Calculated properties

La2Cu4AgAl3 (space group P-4m2, No. 115); DFT (r2SCAN); unscreened free-electron (Drude) plasma energy: 4.13 eV; minimum unscreened ħω_p over polarizations: 3.34 eV; lowest volume plasmon energy Ep: 12.47 eV; localized surface plasmon resonance quality factor −ε1/ε2 at 633 nm: 0.52; total solar absorptance of an opaque surface: 35 %; fraction of daylight transmitted by a 10-nm-thick film: 35 %